Task: estimate the DFT (r2SCAN) result for O7SnTaW (P21/m, monoclinic).
Answer: formation energy -2.25 eV per atom

Task: estimate the r2SCAN, with faces that a learned potential relaxed and DFT didn't result for O4SnW (P213, cubic).
Answer: formation energy of a 5 nm particle, from slabs that a learned potential relaxed and DFT didn't -1.950 eV per atom

Q: What does DFT (PBEsol) give for Ba2Bi (I4/mmm, tetragonal)?
A: The theoretical band gap is 0.00 eV.

Q: What does DFT (r2SCAN) give for B2TaW (Pmmn, orthorhombic)?
A: The volume is 10.8 Å³ per atom.

Task: estimate the r2SCAN+rVV10 result for Al4Sb3As (Pmn21).
Answer: bulk modulus 62 GPa

Q: What does r2SCAN+rVV10 give for F3NU(10-14) surface (R-3c, rhombohedral)?
A: The surface energy is 0.66 J/m².

Q: What does hybrid DFT (HSE06) give for O9Ti2V2 (C2/m, monoclinic)?
A: The theoretical band gap is 3.32 eV.

Task: estimate the DFT (r2SCAN) result for the (001) surface of Sc15Zr21B4C36 (P4mm) (slab: large).
Answer: adsorption energy of F by r2SCAN -0.74 eV

Q: What does hybrid DFT (HSE06) give for Cs4Ni2STe5 (C2, monoclinic)?
A: The theoretical least direct gap is 1.57 eV and the theoretical band gap with spin-orbit coupling is 1.18 eV.

Q: What does DFT (r2SCAN) give for Re5W3Zr4(011) surface (Pm, monoclinic)?
A: The surface energy is 3.13 J/m².

Q: What does r2SCAN+rVV10 give for GeSb3Te6 (P21/m, monoclinic)?
A: The magnetic moment is 0.00 μB per atom.

Task: estimate the DFT (r2SCAN) result for Al3CoO6 (Ia-3, cubic).
Answer: bulk modulus 243 GPa

Q: What does r2SCAN+rVV10 give for CuPt2 (P-3m1, trigonal)?
A: The density is 17.91 g/cm³, the energy above competing phases is 33 meV/atom, the cohesive energy is 5.57 eV/atom and the states at Fermi level is 0.97 per eV per atom.

Q: What does DFT (r2SCAN) give for ordered Cu3Se1.5S0.5 (Cmm2, orthorhombic) (remark: the magnetic order is undecided)?
A: The largest atomic moment is 0.12 μB, the magnetisation is 0.07 T, the size of the spin polarisation at Fermi level is 24 % and the lead of parallel spins over the best other order is 2 meV per magnetic atom.

Task: estimate the DFT (PBEsol) result for B5Hf2PbZr (P-6m2, hexagonal).
Answer: formation energy -0.90 eV per atom

Task: estimate the hybrid DFT (HSE06) result for BaCa(O2)2 (P21/c).
Answer: theoretical band gap 3.87 eV

Q: What does r2SCAN+U give for Ca5FeMn4O10 (C2/m, monoclinic)?
A: The magnetic moment is 0.00 μB per atom.

Task: estimate the DFT (r2SCAN) result for Nb8O24SnSr3 (P-1, triclinic).
Answer: volume 13.3 Å³ per atom

Q: What does r2SCAN+rVV10 give for F6PdZn (R-3, rhombohedral)?
A: The density is 5.08 g/cm³, the energy above competing phases is -80 meV/atom and the cohesive energy is 3.36 eV/atom.
Experiment gives F6PdZn (R-3) a density of 4.9 g/cm³ (LiSbF6 type, X-ray).

Task: estimate the DFT (r2SCAN) result for ScTi2N2 (R-3m).
Answer: formation energy -1.70 eV per atom

Q: What does r2SCAN+rVV10 give for interstitial H in BiIn4Te3 (R-3m)?
A: The change of the cell's net moment with one H atom added is 0.00 μB.

Task: estimate the DFT (r2SCAN) result for F9K8Nb2O6Tl3 (I4/mmm, tetragonal).
Answer: shear modulus 21 GPa and Young's modulus 56 GPa

Task: estimate the DFT (r2SCAN) result for the (201) surface of FeAl2B2 (P4/mbm) (remark: on (201), O nearest to Al, H to B).
Answer: barrier to splitting adsorbed H2O in r2SCAN 0.65 eV, barrier to splitting gaseous H2O in r2SCAN 0.21 eV and transition-state energy for splitting H2O in r2SCAN 0.21 eV

Task: estimate the BEEF-vdW, on RPBE's structures result for AlGe3Ru4(100) surface (Pmmm, orthorhombic).
Answer: adsorption energy of H by BEEF-vdW -0.12 eV, adsorption energy of S by BEEF-vdW -0.93 eV and adsorption energy of H less that of S by BEEF-vdW 0.80 eV

Task: estimate the DFT (r2SCAN) result for Ba6O18Te2Ti3 (Cm, monoclinic).
Answer: density 6.29 g/cm³, energy above competing phases 10 meV/atom and cohesive energy 5.62 eV/atom

Q: What does r2SCAN+U give for HfNiO6Y2(101) surface (P21/c, monoclinic)?
A: The surface energy is 1.53 J/m².

Q: What does DFT (r2SCAN) give for Cu2GeSiZr2 (Cmcm, orthorhombic)?
A: The bulk modulus is 146 GPa.

Q: What does DFT (r2SCAN) give for Ge13La4Sr3(010) surface (Cmcm, orthorhombic)?
A: The surface energy is 0.39 J/m².

Q: What does r2SCAN+rVV10 give for HgSe26Sn13 (P-1, triclinic)?
A: The volume is 26.8 Å³ per atom.

Q: What does HSE06 (on a learned potential's structures, which DFT didn't relax again where its forces were small, with any size correction from that potential's own relaxations, and in HSE06's lattice) give for Li3O4Ta (P2/c, monoclinic) (ion: H, by: interstitial, directions: 3)?
A: The migration barrier for interstitial H in all three directions, by HSE06 is 0.72 eV.

Q: What does r2SCAN+rVV10 give for ordered In0.5Al0.5N (P3m1, trigonal)?
A: The formation energy is -0.79 eV per atom.

Q: What does RPBE give for Cu3IrMg2(0001) surface (R-3m, rhombohedral)?
A: The adsorption energy of C by RPBE is 2.79 eV.